Si dangling bond (backed by two O and one Ge) with added Cl near the interface of SiO2 on Ge(001), 1.1 angstroms inside the SiO2 (amorphous) from interface 2 by HISS (remark: one site in one model; the site was built around H, so may be tight; a lower structure may be missing; not checked against measurements) -> binding energy relative to an isolated Cl atom with the Fermi level at the Ge valence band maximum (positive = bound) 3.07 eV, binding energy Eb with respect to a free Cl atom (EF at Ge mid-gap, Eb > 0 if bound) 3.53 eV, E_bind (isolated Cl atom reference, EF = E_CBM(Ge), > 0 if bound) 4.00 eV
V_O–Cl complex near the a-HfO2/a-In2O3 interface, 1.3 angstroms inside the In2O3 (amorphous) from interface 1 by DFT (r2SCAN) (remark: one site in one model; a nearby site is lower; a lower state of another sort isn't counted; a lower structure may be missing; not checked against measurements) -> dissociation energy for release of a free Cl atom, EF = E_VBM of a-In2O3 0.05 eV, dissociation energy for release of a free Cl atom, EF at midgap of a-In2O3 0.61 eV, Eb(Cl) at EF = EC of a-In2O3 (vs. free Cl atom, Eb > 0 means bound) 1.17 eV
threefold-coordinated Si site (two Si neighbors, one O neighbor) with Cl added to its dangling bond near the HfO2/Si(001) boundary, 0.5 Å deep in Si, interface 1, top HfO2/Si(001) interface by hybrid DFT (HSE06) (remark: one site in one model; the site was built around H, so may be tight; a lower structure may be missing; the passivant also bonds to other atoms; not checked against measurements) -> chlorine binding energy (positive when bound, relative to the free atom) for a charge-conserving reaction at q = 0 3.80 eV, binding energy relative to an isolated Cl atom with the Fermi level at the Si valence band maximum (positive = bound) 3.51 eV, binding energy Eb with respect to a free Cl atom (EF at Si mid-gap, Eb > 0 if bound) 3.80 eV, E_bind (isolated Cl atom reference, EF = E_CBM(Si), > 0 if bound) 3.70 eV